## single molybdenum adatom on Ta(110) whose surface layer is a quarter In
r2SCAN+rVV10 results
remark: this method missed its lab check on metal adatoms; the added element's arrangement is assumed
adsorption energy from the free atom (negative if bound): -4.197 eV

## atomic Ru adsorbed on Ru(0001) precovered with 9.8 NH per nm², cell cross-section 1.02 nm^2
rev-vdW-DF2 results
net Bader charge on the adsorbate: 0.41 e
work function change on adsorption: 0.25 eV
highest harmonic wavenumber of the adsorbate: 256 cm-1

## regular Si atom (as a self-trapping site) near the interface of HfO2/SiO2 on Si0.75Ge0.25(001) strained to Si, 0.9 Å into the amorphous SiO2 from interface 3, the second interface of SiO2 with HfO2, at a site bonded to 4 O
TASK results
remark: one site in one model; shallow levels aren't counted
stable charge across the gap of Si0.75Ge0.25: 0.00 e

## NiSi(111) slab with one S atom substituted at the Ni site 0.5 Å below its Ni/Si-terminated surface, lattice parameters b < a < c, S moves off the lattice site on relaxation
rev-vdW-DF2 results
remark: this method missed its lab check on pure metals; metastable, as the impurity lies lower away from the site
substitution energy (S taken from gaseous H2S minus H2, Ni returned to ferromagnetic solid Ni): -0.01 eV
segregation energy (from the like site 4.0 Å deep, negative if this site is favored): -2.81 eV

## bare Si0.5Ge0.5(100), with buckled dimers (p(2×2)), GeCl4 adsorbed, 1.22 nm² cell
transition-state theory on rev-vdW-DF2//r2SCAN+rVV10 results
remark: not checked against measurements; one random arrangement of the alloy
Arrhenius activation energy of molecular desorption (250 °C): 0.34 eV
log10 of the rate constant of molecular desorption in s⁻¹ (150 °C): 11.7
log10 of the rate constant of molecular desorption in s⁻¹ (250 °C): 12.5
log10 of the rate constant of molecular desorption in s⁻¹ (350 °C): 13.0

## bixbyite In2O3 [Ia-3, #206], interstitial Au (Au_i) diffusion, path: the lowest for long-range travel, charge +1
DFT-PBEsol results
remark: not checked against measurements
lowest principal value of the saddle's elastic dipole less the ground state's orientation average (positive if it expands the crystal): -2.1 eV
middle principal value of the saddle's elastic dipole less the ground state's orientation average (positive if it expands the crystal): 4.9 eV
highest principal value of the saddle's elastic dipole less the ground state's orientation average (positive if it expands the crystal): 10.2 eV

## polar orthorhombic Hf0.5Zr0.5O2 (space group Pca2_1) with 3.12% of the cations replaced by Y and 1.56% of the anions replaced by H, zero external stress, one Zr16Hf15YO63H SQS supercell, one domain, index 1 for the long axis and 3 for the polar axis, pointing along P relative to fluorite
DFT-HSE06 results
remark: not checked against measurements
elastic constant C44: 92 GPa
elastic constant C55: 84 GPa
elastic constant C66: 124 GPa

## bare monoclinic HfO2(-111), surface Hf atom (bonded to 6 O, and to O of the adsorbate; 1.1 Å below the adsorbate-free surface's top heavy atom) beside intact adsorbed N2O, coverage 0.76 per nm²
PBEsol ΔSCF on r2SCAN+rVV10 geometries results
remark: its lab check passed, but had no case like this; less sure for a transition metal in a compound
core-level Hf 4f7/2 binding-energy shift (relative to the substrate's own line): 0.30 eV

## (110) surface of molybdenum with a 2×1 superstructure of oxygen in threefold hollows at half-monolayer coverage, S atom (bonded to H and C, and to Mo of the surface) of intact adsorbed BuSH, surface coverage 0.89 nm⁻²
r2SCAN on r2SCAN+rVV10 geometries results
remark: at best metastable, as a reacted form is lower
Bader charge of S (ground state): -0.06 e
Bader charge of S (with the core hole, counting its charge): -0.15 e
adsorbate's gain of Bader electrons with the core hole (which overstates the charge transfer): 0.54

## isolated neutral Ge–Hg atom pair, lowest state found, φ defined by V(r) = (Z_1Z_2e²/4πε_0r)φ(r)
scalar-relativistic r2SCAN results
remark: not checked against measurements
screening function (1.4 Å apart): 0.00129
screening function (1.5 Å apart): 0.000878
screening function (1.6 Å apart): 0.000587
screening function (1.8 Å apart): 0.000239
screening function (2 Å apart): 6.95e-05
screening function (2.2 Å apart): -9e-06

## CH4 on Al-terminated θ-CuAl2(001)
r2SCAN+rVV10//rev-vdW-DF2 results
remark: the same calculation in rev-vdW-DF2 missed its lab check
adsorption energy (negative if bound): -0.12 eV

## the gas-phase ion-pair formation e⁻ + Cu(OtBu) → Cu⁻ + OtBu⁺ (rearranged) + e⁻
ωB97M-V//ωB97X-D3(BJ) results
remark: not checked against measurements
thermochemical threshold energy at 0 K: 7.38 eV

## pristine CoSi2(111) terminated by a complete Si–Co–Si triple layer, F atom (in F3Si; bonded to Si; one of 3 alike) of reacted SiF4 (split into F3Si (on Co) and F (on Si)), surface coverage 0.91 nm⁻²
PBEsol ΔSCF on r2SCAN+rVV10 geometries results
remark: not checked against measurements; other products may be lower
core-level F 1s binding-energy shift (relative to F bonded to Si in gaseous SiF4, after adding the adsorbate-free surface's work function): -4.21 eV

## gas-phase reaction ZnCl(NHEt) → ZnHCl + HN=CHMe
r2SCAN-D4//PBE0-D3(BJ) results
remark: not checked against measurements
activation enthalpy at 298 K (one step): 158.3 kJ/mol

## unsupported (110) nanosheet comprising 6 cationic layers of t-Hf0.5Zr0.5O2 (P42/nmc), indexing cell: 3.6 × 3.6 × 5.2 Å, cation order: alternating Hf/Zr planes, HF coverage: 2 per 26 Å² cell on each face
HSE06 on r2SCAN+rVV10 geometries results
remark: this method missed its lab check; it may have no barrier to the lower form; sensitive to the arrangement of H; only metastable; the k-mesh can miss a band edge
ionisation energy (from the bulk band edge, mean of both faces): 8.29 eV

## clean anatase TiO2(001)
r2SCAN ΔSCF on r2SCAN+rVV10 geometries results
remark: the real surface's full reconstruction is left out; the substrate's Ti line converged slowly; its calibration, in a metal, may not carry over
core-level Ti 2p3/2 binding energy (interior line, about 4 Å deep, from the vacuum level, calibrated to one measured line): 462.88 eV

## SiHI on the Ru/Si-terminated CsCl-type RuSi(110) surface
r2SCAN+rVV10//rev-vdW-DF2 results
remark: the same calculation in rev-vdW-DF2 missed its lab check
formation energy (against SiH4(g), HI(g) and H2(g)): -1.87 eV

## *Al(C2H5)3F → *Al(C2H5)2F + *C2H5 on the Al-terminated (100) facet of RuAl
optB88-vdW//rev-vdW-DF2 results
remark: the same calculation in rev-vdW-DF2 missed its lab check; no saddle, as the path falls straight to the products
energy of the proposed path's top above the adsorbed reactant: 0.05 eV

## β-Si3N4(0001) with surface densities of 6.0 nm⁻² NH2 and 6.0 nm⁻² NH, following replacement of 2.0 nm⁻² NH2 with Br, reaction NH2(surface) + 1/2 Br2(g) → Br(surface) + 1/2 N2(g) + H2(g), 1.50 nm^2 surface supercell
HSE06//r2SCAN+rVV10 results
remark: not checked against measurements
mean reaction energy (from zero up to this coverage): 0.18 eV

## gas-phase ligand exchange Pt(CH3)3Cp + SiH2Cl2 → Pt(CH3)2CpCl + SiH2ClCH3
PW6B95-D3(BJ)//ωB97X-D3(BJ) results
remark: not checked against measurements; part of the path wasn't followed, so the barrier may be higher
activation enthalpy at 298 K (from separated reactants, singlet path): 158.5 kJ/mol

## epitaxial Co strained to the in-plane lattice of Al(110)
RPBE results
remark: the same calculation in r2SCAN+rVV10 missed its lab check on wetting; two layers have merged into one denser, buckled layer; includes a change of the substrate itself; a form with a torn or sheared substrate is lower
energy per atom to add monolayer 3 from the unstrained bulk metal: -0.32 eV
energy to add 3 monolayers together from the unstrained bulk metal, per cell with one atom in each: 0.41 eV

## isolated system of two neutral aluminum atoms, putative electronic ground state
scalar-relativistic r2SCAN results
highest occupied orbital energy (0.8 Å apart): -5.44 eV
highest occupied orbital energy (0.9 Å apart): -5.34 eV
highest occupied orbital energy (1 Å apart): -5.26 eV
highest occupied orbital energy (1.1 Å apart): -5.16 eV
highest occupied orbital energy (1.2 Å apart): -5.01 eV
highest occupied orbital energy (1.3 Å apart): -5.15 eV

## gas-phase dissociative ionization e⁻ + Ta(NEt)Br3 → Ta(NEt)Br2⁺ + Br + 2 e⁻
PBE0-D3(BJ)//ωB97X-D3(BJ) results
remark: not checked against measurements
thermochemical threshold energy at 0 K: 11.82 eV

## CH3CCHCCH3 on the Al/Sc-terminated (111) surface of Al3Sc
rev-vdW-DF2 results
remark: this method missed its lab check
formation energy (against CH4(g) and H2(g)): 3.90 eV